Simulation summary

With DFT-r2SCAN, we obtain for Sr4PdCu3 (Pmm2) a phonon-limited resistivity at 300 K along the best direction of 10.87 μΩ cm. With optB86b-vdW, we obtain for Na₂TlCl₃ (P-3m1) a density of 3.91 g/cm³ and an energy above competing phases of 18 meV/atom. With r²SCAN0, we obtain for davemaoite (CaSiO₃) (Pm-3m) a calculated least direct gap of 8.65 eV, a density of 4.31 g/cm³ and an energy above competing phases of 189 meV/atom. Experimentally, it has a density of 4.23 g/cm³ (perovskite, 298 K). With r²SCAN+U, we obtain for TbNi(SO₄)(OH)₃ (Pnma) a shear modulus of 43 GPa and a Young's modulus of 110 GPa.